First-principles data

## tetragonal TaNiO4 (I41md, no. 109), (110) slab, 9.3 Å thick film
SOGGA results
magnetization M: 0.17 μB/atom

## monoclinic PtIrGe2 (P21/m, no. 11), neutral Pt-site vacancy (VPt), periodic cell with 32 atoms
HSE12 results
DOS within ~0.4 eV of EF: 0.139 states/eV per atom

## Au4Ag (C2/m), (110) surface, 6.9 Å film
r2SCAN meta-GGA results
average nearest-neighbour interatomic distance: 2.775 angstrom
distance between the top and bottom atomic planes of the slab: 5.892 angstrom
shortest interatomic distance d_min: 2.734 angstrom

## tetragonal In2Ni6N (P4/mmm, no. 123), neutral Ni-site vacancy (VNi) (13-fold site), periodic cell with 36 atoms
HSE06 hybrid DFT results
DOS within ~0.4 eV of EF: 0.405 states/eV per atom

## Zr5Ru4Ni (P4/mmm)
r2SCAN meta-GGA results
atomic volume: 17.1 A^3/atom

## tetragonal ordered SrGa0.5Al3.5 (P-4m2, no. 115), Ge substitutional on Ga (GeGa), 1 out of 4
r2SCAN meta-GGA results
lattice parameter a: 4.472 angstrom
cell parameter along the c axis: 11.09 angstrom
avg. dopant–NN distance (4 neighbors): 2.665 angstrom
volumetric strain based on volume per atom: 0.293 %

## Al2SbBi (I-42d), (110) surface, 17.7 Å film
sX-LDA results
calculated band gap Eg: 0.77 eV

## monoclinic BiAuCaSe3 (P21/m, no. 11), (010) slab, 8.1 Å thick film
r2SCAN meta-GGA results
calculated minimum vertical band gap: 1.447 eV

## NiAs-type titanium(II) selenide (P63/mmc, no. 194), Na substitutional on Ti (NaTi), 1 out of 18
HSE06 hybrid DFT results
remark: doubtful: it includes the strain energy of another functional's geometry
substitution energy E_sub: 0.89 eV

## trigonal ordered Ba0.5Sr0.5AgZn (P-3m1, no. 164), (11-20) slab, 6.9 Å thick film
r2SCAN meta-GGA results
average nearest-neighbour interatomic distance: 2.861 angstrom
distance between the top and bottom atomic planes of the slab: 4.650 angstrom
shortest interatomic distance d_min: 2.600 angstrom

## monoclinic ordered CsRb2Au3Sb1.5As0.5 (Pm, no. 6)
r2SCAN meta-GGA results
remark: doubtful: it includes the strain energy of another functional's geometry
enthalpy of formation: -0.58 eV/atom

## Ba3Ti2InO9 (P-3m1), neutral B interstitial, 30-atom cell, from the pure elements
r2SCAN meta-GGA results
remark: doubtful
formation enthalpy: -3.13 eV

## ScAuAg (I4mm), (110) surface, 9.9 Å film
r²SCAN+SOC results
calculated band gap Eg: 0.00 eV

## monoclinic tantalum tetratelluride (C2/c, no. 15), Cd substitutional on Ta (CdTa), 1 out of 6
HSE06 hybrid DFT results
calculated gap between the highest occupied and lowest unoccupied levels: 0.000 eV

## orthorhombic AgKO2 (Cmcm, no. 63)
HSE06 hybrid DFT results
calculated band gap Eg: 2.63 eV

## tetragonal Cu9Ag (P4/m, no. 83), (110) slab, 12.2 Å thick film
r2SCAN meta-GGA results
calculated band gap Eg: 0.00 eV

## Ruddlesden-Popper Ba2ZrO4 (I4/mmm), Ca substituting for Ba, 1 in 10
optB88-vdW results
remark: doubtful: it includes the strain energy of another functional's geometry
substitution energy E_sub: 0.65 eV

## A15 NiV3, W substitutional on Ni (W(Ni)), 1 out of 8
r2SCAN meta-GGA results
substitution energy E_sub: 0.69 eV

## tetragonal Al3ZnNi4 (P4/mmm, no. 123), (110) slab, 4.0 Å thick film
AM05 results
remark: doubtful: it includes the strain energy of another functional's geometry
surface energy per unit area: 2.15 J m⁻²

## ScSCl (Pmmn), sheet, 2 layers
TPSS results
calculated band gap Eg: 2.21 eV

## tetragonal ordered Hf0.75Zr0.25C (P4/mmm, no. 123), neutral Zr-site vacancy (VZr), periodic cell with 32 atoms
DFT (PBEsol) results
DOS within ~0.4 eV of EF: 0.244 states/eV per atom

## A15 Nb3Pt (Pm-3n), W substituting for Nb, 1 in 24
AM05 results
remark: doubtful: it includes the strain energy of another functional's geometry
substitution energy E_sub: 0.59 eV

## trigonal MoVTa2C2 (P3m1, no. 156), Zr substitutional on vanadium (Zr(V)), 1 out of 4
HISS results
remark: doubtful: the average over energy may be far from the value at the Fermi level itself, and can even change the other way
DOS within ~0.4 eV of EF: 0.289 states/eV per atom

## 3R-silver gallate, Mo substitutional on Ga (MoGa), 1 out of 7
PBEsol+SOC results
total magnetic moment per cell: 2.92 μ_B
largest atomic spin magnetic moment: 2.257 μ_B
magnitude of the largest atomic orbital magnetic moment: 0.069 μ_B